compound	case	method	remark	gallium-69 contact hyperfine constant [MHz]	b(⁶⁹Ga) (axial hf term, A∥ = a + 2b) [MHz]
gallium nitride (GaN)	F_i-Cd_Ga, charge -1, spin 1/2, about C1 symmetry, nucleus: Ga with 4 N at 1.93 to 1.95 Å, 4.54 Å from the atom with the most spin	r2SCAN on HSE06 geometries	the isotropic part lacks core polarization; in a test radical the isotropic part was over 25% off the all-electron value	10.7	4.93